Simulation summary

crystal; symmetry; case; method; remark; result
w-aluminum nitride; -; oxygen interstitial, μ_tot(q = +1) = 1 μB, μ_tot(q = 0) = 0 μB; HSE06; "the same atoms are lower as another defect; from an extrapolated curve; such barriers missed their lab check, and real ones can be far lower"; "classical capture barrier from the configuration-coordinate curves (hole capture at charge 0) 0.03 eV; Marcus capture barrier (hole capture at charge 0) 0.02 eV"
B4 zinc oxide; -; defect pair of an oxygen vacancy defect and substitutional copper on the zinc site, μ_tot(q = 0) = 1 μB, μ_tot(q = -1) = 0 μB; HISS; "one charge is never the lowest (negative U); the carrier changes its orbital on the way; such barriers missed their lab check, and real ones can be far lower"; "classical capture barrier from the configuration-coordinate curves (electron capture at charge 0) 0.00 eV; Marcus capture barrier (electron capture at charge 0) 0.00 eV; Marcus capture barrier (hole capture at charge -1) 0.35 eV"
anatase titanium dioxide; -; substitutional magnesium on the titanium site, μ_tot(q = -1) = 1 μB, μ_tot(q = -2) = 0 μB; DD-r2SCAN; "one charge is never the lowest (negative U); the host also self-traps holes; from an extrapolated curve; such barriers missed their lab check, and real ones can be far lower"; "classical capture barrier from the configuration-coordinate curves (hole capture at charge -2) 0.01 eV; Marcus capture barrier (hole capture at charge -2) 0.02 eV"
alpha-quartz germanium dioxide; P3_121; substitutional aluminum on the germanium site, net magnetization 2 μB (q = +1), 1 μB (q = 0), metastable geometry for q = 0; HISS; "the carrier changes its orbital on the way; from an extrapolated curve; such barriers missed their lab check, and real ones can be far lower"; "classical capture barrier from the configuration-coordinate curves (electron capture at charge +1) 1.91 eV; classical capture barrier from the configuration-coordinate curves (hole capture at charge 0) 0.01 eV"
zircon-type ZrSiO4; -; substitutional phosphorus on the silicon site, net magnetization 1 μB (q = -2), 0 μB (q = -3), metastable geometry for q = -2; HISS; "it has rearranged away from the named sites; one charge is never the lowest (negative U); such barriers missed their lab check, and real ones can be far lower"; "classical capture barrier from the configuration-coordinate curves (electron capture at charge -2) 0.00 eV; Marcus capture barrier (electron capture at charge -2) 0.00 eV; Marcus capture barrier (hole capture at charge -3) 2.40 eV"
4H-SiC; P63mc; Ge on Si's site next to Mg on Si's site, on the hexagonal site of Si and the quasi-cubic site of Si, net spin 1 μB at charge -1 and 0 μB at charge -2; HSE06; "the pair isn't bound at some charges; such barriers missed their lab check, and real ones can be far lower"; "classical capture barrier from the configuration-coordinate curves (electron capture at charge -1) 1.27 eV; Marcus capture barrier (electron capture at charge -1) 1.69 eV; Marcus capture barrier (hole capture at charge -2) 0.49 eV"
alpha-Al2O3; R-3c; N on O's site next to a vacancy of O, net spin 0 μB at charge +1 and 1 μB at charge 0; HSE06; "from an extrapolated curve; such barriers missed their lab check, and real ones can be far lower"; classical capture barrier from the configuration-coordinate curves (electron capture at charge +1) 1.15 eV
beta-Ga2O3; C2/m; N on O's site next to a vacancy of O, on the O site with 4 Ga neighbours at a mean 2.01 Å and the O site with 4 Ga neighbours at a mean 2.01 Å, net spin 1 μB at charge +2 and 0 μB at charge +1, in a metastable form at charge +2; DD-r2SCAN; such barriers missed their lab check, and real ones can be far lower; "classical capture barrier from the configuration-coordinate curves (electron capture at charge +2) 0.88 eV; Marcus capture barrier (electron capture at charge +2) 0.67 eV"
rutile tin dioxide; -; substitutional mercury on the tin site, μ_tot(q = +1) = 1 μB, μ_tot(q = 0) = 2 μB; DD-r2SCAN; "from an extrapolated curve; such barriers missed their lab check, and real ones can be far lower"; classical capture barrier from the configuration-coordinate curves (hole capture at charge 0) 0.01 eV
alpha-quartz silica; P3_221; defect pair of the hydrogen interstitial and substitutional phosphorus on the silicon site, μ_tot(q = +2) = 0 μB, μ_tot(q = +1) = 1 μB; DD-r2SCAN; "it has rearranged away from the named sites; one charge is never the lowest (negative U); the pair isn't bound at some charges; the carrier changes its orbital on the way; one vibration describes it poorly; from an extrapolated curve; such barriers missed their lab check, and real ones can be far lower"; "classical capture barrier from the configuration-coordinate curves (electron capture at charge +2) 0.03 eV; Marcus capture barrier (electron capture at charge +2) 0.00 eV; Marcus capture barrier (hole capture at charge +1) 0.01 eV"
diamond cubic Si; Fd-3m; Al on Si's site next to Sn on Si's site, net spin 1 μB at charge 0 and 0 μB at charge -1; DD-r2SCAN; "the pair isn't bound at some charges; the carrier changes its orbital on the way; from an extrapolated curve; such barriers missed their lab check, and real ones can be far lower"; "classical capture barrier from the configuration-coordinate curves (electron capture at charge 0) 0.90 eV; Marcus capture barrier (electron capture at charge 0) 1.46 eV; Marcus capture barrier (hole capture at charge -1) 0.02 eV"
monoclinic zirconia; -; substitutional titanium on the zirconium site, μ_tot(q = 0) = 0 μB, μ_tot(q = -1) = 1 μB; r2SCAN; "the host also self-traps holes; such barriers missed their lab check, and real ones can be far lower"; classical capture barrier from the configuration-coordinate curves (hole capture at charge -1) 2.11 eV
beta-silicon nitride; P6_3/m; tantalum interstitial, net magnetization 1 μB (q = 0), 0 μB (q = -1), metastable geometry for q = -1; HISS; "one charge is never the lowest (negative U); such barriers missed their lab check, and real ones can be far lower"; "classical capture barrier from the configuration-coordinate curves (electron capture at charge 0) 0.01 eV; Marcus capture barrier (electron capture at charge 0) 0.01 eV"
bixbyite In2O3; Ia-3; Se on O's site, net spin 0 μB at charge +6 and 1 μB at charge +5; r2SCAN; "it has rearranged away from the named sites; one charge is never the lowest (negative U); an unsure charge correction; one vibration describes it poorly; the host also self-traps holes; such barriers missed their lab check, and real ones can be far lower"; classical capture barrier from the configuration-coordinate curves (hole capture at charge +5) 0.89 eV
InGaZnO4; P2/m; Hf on In's site next to a vacancy of Ga, with its cations ordered, on the In site with 6 O neighbours at a mean 2.19 Å, net spin 1 μB at charge +1 and 2 μB at charge 0, in a metastable form at charge +1; DD-r2SCAN; "may be a broken-symmetry spin state; one charge is never the lowest (negative U); the carrier's state changes on the way, so the curve is extrapolated; the carrier changes its orbital on the way; from an extrapolated curve; such barriers missed their lab check, and real ones can be far lower"; classical capture barrier from the configuration-coordinate curves (electron capture at charge +1) 0.64 eV
diamond-cubic germanium; Fd-3m; defect pair of a single vacancy and a single vacancy, μ_tot(q = -2) = 2 μB, μ_tot(q = -3) = 1 μB; DD-r2SCAN; "the spin is unsure; a lower electronic state was found; less sure for a partly filled level; from an extrapolated curve; such barriers missed their lab check, and real ones can be far lower"; "classical capture barrier from the configuration-coordinate curves (electron capture at charge -2) 0.25 eV; classical capture barrier from the configuration-coordinate curves (hole capture at charge -3) 1.54 eV"